Simulation summary

[transition-state theory on optB88-vdW//r2SCAN+rVV10] methylated amorphous SiO2 (a model of SiOCH), with 2.8 Si-CH3 and 1.4 OH per nm², carrying the product of O-H* + Ru(dmbd)(CO)3 → O-Ru(CO)3(dmbd·H)*, reaction Ru(CO)3(dmbd·H)* + H2 → RuH(CO)3(dmbd·H)* + H* (with that H on an atom that held the fragment), surface cell area 1.45 nm², p = 10 Pa (remark: not checked against measurements; one patch of a glass that a learned potential made; the product can fall back, so it assumes a further step that takes 1 s; the slab may have a lower form; with estimated vibrations): log10 of the site-normalised net rate (s⁻¹) at 150 °C, parallel reactions not considered = -16.8, log10 of the site-normalised net rate (s⁻¹) at 250 °C, parallel reactions not considered = -15.5, log10 of the site-normalised net rate (s⁻¹) at 350 °C, parallel reactions not considered = -14.7, log10 of the site-normalised net rate (s⁻¹) at 450 °C, parallel reactions not considered = -14.1
[r2SCAN ΔSCF on r2SCAN+rVV10 geometries] hydroxyl-terminated MgO(111) with 13.1 bridging OH groups per square nanometer, surface O atom (bonded to H and 3 Mg, and to Al of the adsorbate; donating 2 H bonds to O; 0.3 Å above the adsorbate-free surface's top heavy atom) beside intact adsorbed AlMe2Cl, surface coverage 1.09 nm⁻² (remark: its lab check passed, but had no case like this): O 1s core-electron binding energy (CEBE) from the adsorbate-free substrate's vacuum level on a scale anchored to one measured line = 535.05 eV, ΔBE(O 1s) vs. the substrate peak = 2.82 eV, O 1s CLS in the initial-state approximation, relative to the substrate peak = 2.39 eV, O 1s final-state shift vs. the substrate line = 0.43 eV
[r²SCAN] amorphous In-Ga-Zn oxide (In:Ga:Zn = 1:2:1), O atom (neighbours In at 2.05 Å (which has 5 O), In at 2.09 Å (6 O), Zn at 2.10 Å (4 O), In at 2.56 Å (5 O); 2.44 Å from the defect) at interstitial H (charge -1; as H on metal; nearest metals Zn at 1.7 Å, In at 2.0 Å, In at 2.6 Å, Zn at 3.0 Å and Ga at 3.1 Å) (remark: not checked against measurements; a learned potential made the glass; usually not the lowest form at this charge; without the cell's charged background, about 0.2 eV higher per unit of positive charge; with the core hole its sign may differ): initial-state O 1s binding energy relative to the average for oxygen in the defect-free film = -0.53 eV, O 1s binding energy shift in the initial-state approximation, relative to the same atom without the defect = -0.81 eV
[r²SCAN] amorphous form of InGaZnO4, O atom (bonded to 1 In, 1 Ga and 1 Zn; 2.87 Å from the defect) at an O vacancy (charge 0; the missing O was bonded to 2 In, 1 Ga and 1 Zn; nearest metals Ga at 1.4 Å, In at 2.0 Å, Zn at 2.5 Å, In at 2.7 Å and Zn at 3.2 Å) (remark: not checked against measurements; a learned potential made the glass; with the core hole its sign may differ): initial-state O 1s binding energy relative to the average for oxygen in the defect-free film = 0.06 eV, O 1s binding energy shift in the initial-state approximation, relative to the same atom without the defect = -0.01 eV
[scalar-relativistic r2SCAN] an isolated pair of neutral Mn and Ir atoms, lowest electronic state found, positive if the Ir end is positive: dipole moment μ at an interatomic distance of 0.3 Å = 0.44 D, dipole moment μ at an interatomic distance of 0.35 Å = 0.27 D, dipole moment μ at an interatomic distance of 0.4 Å = -2.10 D, dipole moment μ at an interatomic distance of 0.45 Å = -1.47 D, dipole moment μ at an interatomic distance of 0.5 Å = -1.02 D, dipole moment μ at an interatomic distance of 0.6 Å = 1.07 D
[rev-vdW-DF2//r2SCAN+rVV10] RuAl(110) slab, initially bare, with Cl surface coverage of 12.0 atoms per square nanometre, removal of one surface atom as RuCl4(g), 1.00 nm² surface cell (remark: not checked against measurements; a rebuilt layer, which a real surface needn't reach; an upper bound; r2SCAN+rVV10's magnetism here may be an artefact): E_removal (easiest site found, any ligands from the surface) = 5.63 eV
[ωB97X-D3(BJ)] gaseous YCl⁻, doublet, anion of: yttrium monochloride: net Hirshfeld charge on the Y atom = -0.56 e, net Hirshfeld charge on the Cl atom = -0.44 e, Hirshfeld spin on Y = 0.98, Hirshfeld spin on Cl = 0.02
[DFT-LDA] Al,Gd-codoped polar orthorhombic (Pca2_1) ZrO2 with Al on 3.12% and Gd on 3.12% of the cation sites and compensating vacancies on 1.56% of the O sites, relaxed lattice parameters and positions (zero stress), one Zr30AlGdO63 SQS, no configurational averaging (remark: not checked against measurements): one third of the trace of the optical dielectric tensor = 5.37
[HSE06 on r2SCAN+rVV10 geometries] a free-standing (010) film of 6 cation layers cut from polar orthorhombic (Pca21) Hf0.5Zr0.5O2, polar axis c, Hf and Zr in alternate planes, with 2 H2O taken up on each face per 27 Å² cell (remark: not checked against measurements; sensitive to the arrangement of H; the k-mesh can miss a band edge): mean ionization potential (IP) of the top and bottom surfaces = 7.86 eV, Eea averaged over the two sides = 2.09 eV, calculated bandgap (counting any surface states) = 5.77 eV
[transition-state theory on rev-vdW-DF2//r2SCAN+rVV10 (no better than guessing on published processes)] bare Si(100), with buckled dimers (p(2×2)) versus amorphous HfO2 with 6.7 OH per nm², initial uptake of PH3 with no inhibitor, precursor at 10 Pa (remark: this method missed its lab check on sticking probabilities; first steps on ideal surfaces, not a film's selectivity; one patch of a glass that a learned potential made; the limits are for a further step that takes 1 s or no time; this approach missed its lab check on selectivity; uptake on HfO2 may be too low; uptake on bare Si may be too low): lower bound on log10 of the ratio of the uptake rate on bare Si to that on HfO2 at 400 °C = 3.6, lower bound on log10 of the ratio of the uptake rate on bare Si to that on HfO2 at 500 °C = 1.5, lower bound on log10 of the ratio of the uptake rate on bare Si to that on HfO2 at 600 °C = -0.1, upper limit of the log10 uptake rate ratio, bare Si vs. HfO2, at 400 °C = 17.7, upper limit of the log10 uptake rate ratio, bare Si vs. HfO2, at 500 °C = 15.8, upper limit of the log10 uptake rate ratio, bare Si vs. HfO2, at 600 °C = 14.3
[HSE] Hf-site Cu in free-standing 1T-HfS2 single layer (remark: such sites, shapes and spins missed their lab check): total spin moment, charge state 0 = 1 μB, separation between the Cu atom and its closest neighbour, S, for q = 0 = 2.21 angstrom, Bader charge of the Cu atom in charge state 0 = 0.68 e, total spin moment, charge state -1 = 0.0 μB, separation between the Cu atom and its closest neighbour, S, for q = -1 = 2.29 angstrom, Bader charge of the Cu atom in charge state -1 = 0.74 e
[HSE] β-silicon nitride, iron interstitial (Fe_i), charge 0, spin 1, about S6 symmetry, nucleus: N with 3 Si at 1.74 to 1.75 Å, 2.48 Å from the atom with the most spin, mean of 6 alike: principal component of A(¹⁴N) with the smallest absolute value = 1.24 MHz, ¹⁴N HFC principal value Aii (second largest in magnitude) = 1.29 MHz, ¹⁴N hyperfine A-tensor eigenvalue with the largest absolute value = 3.39 MHz, part of the ¹⁴N hyperfine constant a_iso due to core-electron spin polarization = -0.23 MHz
[r²SCAN] SnO2 (P42/mnm) with Ge on 4.17% of the Sn sites (1.1×10²¹ cm⁻³), periodic array of neutral dopants, at the undoped r2SCAN lattice, no spin-orbit coupling (remark: not checked against measurements): doped-to-undoped conduction band velocity ratio at the filling level for one electron per dopant, corrected for supercell band folding = 1, unfolded conduction band (CB) weight at the Fermi level for an electron density equal to the dopant density = 99 %, germanium admixture in the conduction band at the level reached if each dopant gave one electron = 2.6 %, conduction-band character from the original atom on the dopant site before substitution, at the one-electron-per-dopant Fermi level = 2.2 %
[r2SCAN+rVV10//rev-vdW-DF2] the reaction W(OH)Cl4* → WCl4* + OH* on W(110) (remark: this method puts whole depositions too far uphill): reaction energy for separately adsorbed reactants and products = -0.63 eV
[ωB97M-V/SMD//B3LYP-D4] transition state in the aqueous oxidation of the Si-Si bond of SiH-Si at a corner of a ten-atom cage cut from silicon and capped with H, as on a (111) face (a cluster model of silicon) by peracetic acid, 3 further explicit waters, etchant at 1 mol/L, one-step oxidation; at this point: 2 Si-O bonds form, Si-Si breaks, O-O breaks and H transfer: Wiberg index of the scissile Si–Si bond to the leaving group = 0.73, net atomic charge of the silicon centre from intrinsic atomic orbitals = 0.01 e, charge of the departing Si atom in the intrinsic atomic orbital basis = 0.57 e, WBI of the forming Si–O bond = 0.15
[CCSD(T)//ωB97X-D3(BJ)] OH⁻ formation from GeH3(OH) by gas-phase DEA with loss of neutral GeH3 (remark: not checked against measurements): thermochemical reaction threshold ΔE(0 K) = 2.50 eV
[ωB97M-V/SMD//B3LYP-D4 with no outer waters] aqueous [Co(C6H5O2)(H2O)4]⁺, octahedral, quartet, ligand bound by 1 phenolic O and 1 phenolic OH, protonated at coordinated phenolic O; ligand, in any protonation state: catecholate: intrinsic atomic orbital partial charge on cobalt = 1.42 e, intrinsic atomic orbital charge on the catecholate ligand = -0.76 e, average H2O ligand charge (IAO) = 0.09 e, most positive H atomic charge (IAO) = 0.435 e, unpaired spin population on the Co atom = 2.79
[rev-vdW-DF2//r2SCAN+rVV10] NH2/NH3-terminated AlN(0001) (75%/25% of top-layer Al sites) after N-H* + MoF6 → N-MoF5* + HF, reaction MoF5* + H2 → MoHF4* + HF, 1.00 nm² supercell (remark: not checked against measurements; a lower path may exist; the polar slab has an unscreened field; the precursor's own reaction is doubtful; the reference surface relaxed to a lower form): surface reaction barrier starting from the adsorbed state = 1.28 eV, transition-state energy relative to the separated reactants = 1.20 eV
[r2SCAN+rVV10] silicon (100) surface in the 2×1 reconstruction with one hydrogen atom at each end of every dimer, etch step (*Si)2(*SiH)SiH + HCl(g) → (*Si)2SiHCl + *SiH2 (HCl breaking the Si-Si dimer bond; doped with P; P in place of a subsurface Si, two bonds from the site), 1.18 nm² surface cell (remark: a state is metallic, and so sensitive to the k-mesh; for very heavy doping, and the dopant's effect is uncertain by about 0.1 eV): d(Si–Cl) of the new bond in the product = 2.07 angstrom, d(Si–H) of the new bond in the product = 1.48 angstrom
[RPBE] C diffusion along the Σ11 (113)[1-10] symmetric tilt grain boundary in fcc Rh (remark: the same calculation in r2SCAN missed its lab check): Q = E_f + Em along [1-10] (E_f = 0 if no defect must form) = 1.11 eV, Q = E_f + Em along [33-2] (E_f = 0 if no defect must form) = 1.23 eV, minimum activation energy over directions, referenced to bulk diffusion = -0.43 eV, Ea,gb(min) − Ea,bulk + ΔE_seg = -0.66 eV
[RPBE on rescaled rev-vdW-DF2 geometries] near-surface O out-diffusion in Ru(0001), θ_O = 5.2 nm⁻² (3 atoms/cell), least-bound atom, IS: lowest minimum at depth 2.15–4.3 Å, FS: lowest subsurface minimum at depth ≤ 2.15 Å, rest of the adlayer still adsorbed (remark: not checked against measurements): overall electronic energy barrier (w/o ZPVE) = 1.40 eV
[LAK + defect scattering theory] cubic tantalum metal in Im-3m, fluorine displaced off-center from the tantalum lattice site: specific residual resistivity (dilute limit) = 8.09 μΩ cm per at.%
[r2SCAN+rVV10] monoclinic ZrO2, space group P21/c, doped with strontium (9.38% of cation sites) and containing 4.69% compensating oxygen vacancies, relaxed lattice parameters and positions (zero stress), one Zr29Sr3O61 SQS, no configurational averaging: monoclinic angle = 98.4 degrees, cell volume normalized per cation site = 35.95 Å³
[PBEsol on HSE06 geometries] zinc-blende SiGe, germanium vacancy (V_Ge), an ordered alloy, charge -3, spin 1/2, about C2v symmetry, nucleus: Si with 3 Ge at 2.47 to 2.56 Å and 1 Si at 2.73 Å, with the most spin, mean of 2 alike (remark: a lower, rearranged state exists; the state is in doubt; the isotropic part lacks core polarization): A_iso(²⁹Si) = -420 MHz, ²⁹Si anisotropic hyperfine parameter b (with A∥ = a + 2b) = -8.24 MHz
[rev-vdW-DF2//r2SCAN+rVV10] amorphous Al2O3 with 7.2 OH per nm², HfCl4 adsorbed on a full inhibitor layer of bis(dimethylamino)dimethylsilane (bound by SiMe2(NMe2)2 + H* → SiC4H12N* + C2H7N; 1.8 per nm²), 1.11 nm² cell (remark: not checked against measurements; includes a rearrangement of the surface; one patch of a glass that a learned potential made; the slab has a lower form): adsorption energy for molecular (undissociated) adsorption, negative if favourable = -1.00 eV
[rev-vdW-DF2//r2SCAN+rVV10] amorphous WO3 with 4.1 OH/nm² (model of the native oxide on W), HfCl4 adsorbed on a full inhibitor layer of acetic acid (bound by AcOH + OH* → C2H3O2* + H2O; 3.4 per nm²), less one molecule per cell,, 1.46 nm² supercell (remark: not checked against measurements; a structure isn't fully relaxed; one patch of a glass that a learned potential made): adsorption energy for molecular (undissociated) adsorption, negative if favourable = -1.19 eV
[vdW-DF2] Cl adatom on clean NiAl(110), coverage of 1.08 nm⁻²: shortest interfacial Cl-Al bond, adsorbate Cl to substrate Al = 2.21 angstrom
[rev-vdW-DF2] a 3-layer stack of WSi2N4 in AbBcBbA CaAbAaC AcCbCcA stacking, sites lettered from the bottom, anions in capitals (remark: not checked against measurements): distance between neighboring atomic planes at the interface of layers 1 and 2 from the bottom = 2.997 angstrom, distance between neighboring atomic planes at the interface of layers 2 and 3 from the bottom = 2.892 angstrom
[HISS] N dangling bond (backed by three Ga) with O in place of the N near the interface of SiO2 on the polar faces of Al0.25Ga0.75N, in the Al0.25Ga0.75N, 1.1 Å away from interface 2 with SiO2, nitrogen face (000-1) (remark: one site in one model; shallow levels aren't counted): charge state stable throughout the band gap of Al0.25Ga0.75N = 0.00 e
[ωB97M-V//ωB97X-D3(BJ)] gas-phase dissociation AsH(vinyl)⁺ → As(vinyl)⁺ + H (remark: not checked against measurements): 0 K dissociation energy = 3.03 eV
[ωB97M-V/SMD//B3LYP-D4] the transition state in the aqueous cleavage of the Sn-O bond of Sn(OH)3-OGa(OH)2(H2O) (a cluster model of an oxide of In, Ga, Zn or Sn, such as IGZO or ITO) by water, 3 further explicit waters, in pure water, hydrolysis; at this point: Sn-O breaks: WBI of the Sn–O bond to the leaving group = 0.06, net atomic charge of the tin centre from intrinsic atomic orbitals = 1.97 e, charge of the departing O atom in the intrinsic atomic orbital basis = -0.90 e
[HSE06 + transition-state theory with a kT/h prefactor] O vacancy near the interface of nitrided SiO2 on Si(001), 1.1 Å into the Si from interface 1, total charge 0, reaction: Si-Si + H2 → Si-H + H-Si (remark: one path at one site in one model; not checked against measurements): log10(kf/s⁻¹) with zero-point energy correction at 125 °C = -9.8, log10(kf/s⁻¹) with zero-point energy correction at 400 °C = -0.3, log10 of the backward rate constant in s⁻¹, including ZPE correction, at 125 °C = -7.3, log10 of the backward rate constant in s⁻¹, including ZPE correction, at 400 °C = 1.2